First-principles data

With vdW-DF3-opt2, we obtain for Ca$_{2}$N$_{2}$F (C2/c) a mean atomic volume of 14.7 A^3/atom.

Calculations on CsLiMgS2 (I-4m2) with GGA-PBEsol yield a mean atomic volume of 24.0 A^3/atom.

With rev-vdW-DF2, we obtain for tantalum niobium indium carbide (TaNbInC) (P-6m2) a mean atomic volume of 15.7 A^3/atom.

With HSE06 hybrid DFT, we obtain for the Au-Ag-Zn-Cd compound Au$_{4}$Ag$_{2}$ZnCd (I4/mmm) a mean atomic volume of 17.5 A^3/atom.

Calculations on K2PbHfTe4 (P2/m) (at 1.5 GPa) with r2SCAN+rVV10 yield a mean atomic volume of 33.0 A^3/atom.

Calculations on the Ta-Ru compound Ta$_{3}$Ru (P4/mmm) with revTPSS yield a mean atomic volume of 16.6 A^3/atom.

With r2SCAN meta-GGA, we obtain for InHCl (I4/mmm) (remark: doubtful: two programs disagree under PBEsol) a mean atomic volume of 27.1 A^3/atom.

Calculations on tungsten silicide (W$_{2}$Si) (I4/mcm) with r2SCAN+SOC yield a mean atomic volume of 14.4 A^3/atom.

With GGA-PBEsol, we obtain for Tl$_{3}$PS$_{3}$ (R3m) a mean atomic volume of 24.9 A^3/atom.

Calculations on Al$_{3}$BN$_{4}$ (P-43m) (at a pressure of 1.5 GPa) with PET-OMAD-S (machine-learned potential) yield a mean atomic volume of 9.2 A^3/atom.

With PET-OMat-S (machine-learned potential), we obtain for the Nb-W compound NbW (Fd-3m) (-3% uniaxial strain parallel to [001]) a mean atomic volume of 16.9 A^3/atom.

With r2SCAN meta-GGA, we obtain for Ba4Tl3InBi4 (Cm) a mean atomic volume of 40.5 A^3/atom.

Calculations on lithium magnesium iodide (Li$_{2}$MgI$_{4}$) (Cmmm) with PET-OMAD-S+D3(BJ) (machine-learned potential) yield a mean atomic volume of 27.0 A^3/atom.

Calculations on CaSn2Sb (P4/mmm) with GGA-PBEsol yield a mean atomic volume of 26.1 A^3/atom.

Calculations on NbW4Mo (C2/m) (-1.5% uniaxial strain along [010]) with WC yield a mean atomic volume of 15.9 A^3/atom.

Calculations on the Ta-Pt-Ga compound Ta$_{2}$PtGa$_{3}$ (R-3m) with HSE06 hybrid DFT yield a mean atomic volume of 15.5 A^3/atom.